{"formula": "6-layer WS2 stacked as AbA BcB CaC AbA CaC AbA (anion sites upper case, cation sites lower case)", "case": "registry given bottom first, anions in caps", "xc": "optB86b-vdW", "remark": "not checked against measurements", "distance between neighboring atomic planes at the interface of layers 1 and 2 from the bottom [Å]": 3.067, "distance between neighboring atomic planes at the interface of layers 2 and 3 from the bottom [Å]": 3.066, "distance between neighboring atomic planes at the interface of layers 3 and 4 from the bottom [Å]": 3.065, "distance between neighboring atomic planes at the interface of layers 4 and 5 from the bottom [Å]": 3.066, "distance between neighboring atomic planes at the interface of layers 5 and 6 from the bottom [Å]": 3.068}
{"formula": "3-layer stack of α-In2Se3-type Ga2Se3 (fourfold side down) in AbBcA BaAcB AbBcA stacking", "case": "registry given bottom first, anions in caps", "xc": "rev-vdW-DF2", "remark": "not checked against measurements; rough, as the gap is nearly or fully closed; sensitive to the choice of valence shells", "distance between neighboring atomic planes at the interface of layers 1 and 2 from the bottom [Å]": 3.160, "distance between neighboring atomic planes at the interface of layers 2 and 3 from the bottom [Å]": 3.163}